First-principles data

Q: What does PBEsol give for Ba2Sr2SnS5 (Cm)?
A: The harmonic average of the effective mass of holes over crystal directions is 0.436 m_0 and the optical transition energy (median) is 4.449 eV.

Task: estimate the revTPSS result for orthorhombic boron monoselenide (Fmm2, no. 42).
Answer: harmonic average of the effective mass of holes over crystal directions 0.753 m_0

Task: estimate the PBEsol result for tetragonal K3InBr4 (I4/mmm, no. 139).
Answer: harmonic average of the effective mass of holes over crystal directions 0.379 m_0, shear modulus (VRH average) 7.62 GPa, polycrystalline Young's modulus (Hill) 19.88 GPa, elastic tensor component C11 39.74 GPa, elastic tensor component C12 5.56 GPa and elastic tensor component C13 5.66 GPa

Task: estimate the r2SCAN result for monoclinic BaN3Br (P21/m, no. 11) (remark: doubtful).
Answer: harmonic average of the effective mass of holes over crystal directions 1.330 m_0

Task: estimate the r2SCAN result for tetragonal Pb4STe2Se (I4/mmm, no. 139).
Answer: harmonic average of the effective mass of holes over crystal directions 0.157 m_0

Q: What does r²SCAN+D3(BJ) give for an ultrathin sheet of orthorhombic Hf2SSe3 (Pmn21, no. 31) (2 layers thick)?
A: The harmonic average of the effective mass of holes over crystal directions is 0.209 m_0.

Task: estimate the TASK result for monoclinic CrAlSe3 (P21/m, no. 11).
Answer: harmonic average of the effective mass of holes over crystal directions 0.893 m_0 and maximum site-projected spin moment 3.465 Bohr magnetons

Q: What does r²SCAN+rVV10 give for orthorhombic KLi2Sb (Pmmn, no. 59)?
A: The harmonic average of the effective mass of holes over crystal directions is 0.386 m_0.

Task: estimate the r2SCAN result for hexagonal Bi3CuGeSe7 (P63, no. 173) (remark: doubtful).
Answer: harmonic average of the effective mass of holes over crystal directions 1.730 m_0

Q: What does GLLB-SC give for Ga4Si2SeS (I-4) (remark: doubtful)?
A: The harmonic average of the effective mass of holes over crystal directions is 0.256 m_0.

Q: What does r2SCAN give for Fe6AlIn3Si6 (P1) (remark: doubtful: the gap is so narrow that the bands may be inverted)?
A: The harmonic average of the effective mass of holes over crystal directions is 0.514 m_0.

Q: What does PBEsol give for monoclinic Mg3CdHg4Se8 (C2, no. 5)?
A: The harmonic average of the effective mass of holes over crystal directions is 0.519 m_0 and the E_mix (ref. MgHgSe2 and CdHgSe2, both C2/c) is 2.079 meV per atom.

Q: What does PBEsol give for KMgSbBr4Cl2 (C2) (remark: doubtful)?
A: The harmonic average of the effective mass of holes over crystal directions is 2.886 m_0.

Q: What does PBEsol+D3 give for tetragonal Ba5Pb3O8 (I4mm, no. 107) (remark: doubtful)?
A: The harmonic average of the effective mass of holes over crystal directions is 1.112 m_0.

Task: estimate the WC result for monoclinic Al5NAs4 (Cm, no. 8) (remark: doubtful).
Answer: harmonic average of the effective mass of holes over crystal directions 0.445 m_0

Task: estimate the HSE06 result for triclinic Cu3NiV4O14 (P1, no. 1).
Answer: harmonic average of the effective mass of holes over crystal directions 1.976 m_0, maximum site-projected spin moment 1.737 Bohr magnetons and E_mix (ref. Cu2V2O7 and Ni2V2O7, both C2/c) 1.167 meV per atom

Q: What does r²SCAN+D3(BJ) give for monoclinic Li2H8AsPC2O6 (P21, no. 4) (remark: doubtful)?
A: The harmonic average of the effective mass of holes over crystal directions is 5.207 m_0.

Q: What does MGGAC give for monoclinic RbCdInI4Br2 (C2, no. 5) (remark: doubtful)?
A: The harmonic average of the effective mass of holes over crystal directions is 2.166 m_0.

Task: estimate the mTASK result for an ultrathin sheet of trigonal TiP2O6F2 (P-3m1, no. 164) (1-layer).
Answer: harmonic average of the effective mass of holes over crystal directions 1.293 m_0

Q: What does HSE06 give for monoclinic Ca2SnSiO6 (C2/m, no. 12)?
A: The harmonic average of the effective mass of holes over crystal directions is 1.952 m_0, the shear modulus (VRH average) is 100.5 GPa, the polycrystalline Young's modulus (Hill) is 252.4 GPa, the ν_H is 0.256, the longitudinal sound speed in the polycrystalline material is 7.836 km s⁻¹ and the isotropic aggregate V_S is 4.485 km s⁻¹.

Task: estimate the PBEsol result for HfSn2GeO8 (Immm).
Answer: harmonic average of the effective mass of holes over crystal directions 1.580 m_0, shear modulus (VRH average) 93.45 GPa, polycrystalline Young's modulus (Hill) 243.0 GPa, ν_H 0.300 and longitudinal sound speed in the polycrystalline material 6.668 km s⁻¹

Task: estimate the PBEsol result for trigonal Cs2PbF6 (P-3m1, no. 164) (remark: doubtful).
Answer: harmonic average of the effective mass of holes over crystal directions 8.213 m_0

Task: estimate the r²SCAN+rVV10 result for monoclinic Li2Ta5NbO16 (Pc, no. 7) (remark: doubtful).
Answer: harmonic average of the effective mass of holes over crystal directions 2.219 m_0

Task: estimate the HSE06 result for monoclinic CsRb2I3Br6 (C2/m, no. 12) (remark: doubtful).
Answer: harmonic average of the effective mass of holes over crystal directions 1.507 m_0

Task: estimate the r²SCAN+rVV10 result for monoclinic silver chromium thiophosphate (P2/c, no. 13) (remark: not the ground state; doubtful).
Answer: harmonic average of the effective mass of holes over crystal directions 1.984 m_0

Q: What does r2SCAN give for TlMnSbI6 (P312)?
A: The harmonic average of the effective mass of holes over crystal directions is 0.868 m_0 and the maximum site-projected spin moment is 4.634 Bohr magnetons.

Q: What does r²SCAN+D3(BJ) give for W3Se3S2Te (Cm)?
A: The harmonic average of the effective mass of holes over crystal directions is 0.802 m_0 and the E_mix (ref. W3S5Te and W3Se5Te, both Cm) is 5.802 meV per atom.

Q: What does r²SCAN+SOC give for GaAl2As3 (Pmn21)?
A: The harmonic average of the effective mass of holes over crystal directions is 0.212 m_0.

Q: What does r²SCAN+SOC give for CuSiAsS (R3m)?
A: The harmonic average of the effective mass of holes over crystal directions is 0.384 m_0.

Task: estimate the PBEsol result for monoclinic SrAsH (P21/m, no. 11).
Answer: harmonic average of the effective mass of holes over crystal directions 0.234 m_0, shear modulus (VRH average) 22.30 GPa, polycrystalline Young's modulus (Hill) 55.70 GPa, ν_H 0.249 and longitudinal sound speed in the polycrystalline material 3.969 km s⁻¹

Task: estimate the PBEsol result for monoclinic Mg6S5Se (C2/m, no. 12).
Answer: harmonic average of the effective mass of holes over crystal directions 0.464 m_0, shear modulus (VRH average) 52.61 GPa, polycrystalline Young's modulus (Hill) 128.1 GPa, ν_H 0.217 and longitudinal sound speed in the polycrystalline material 6.986 km s⁻¹

Task: estimate the PBEsol result for trigonal BaSr5N3H3 (P31m, no. 157) (remark: doubtful).
Answer: harmonic average of the effective mass of holes over crystal directions 2.836 m_0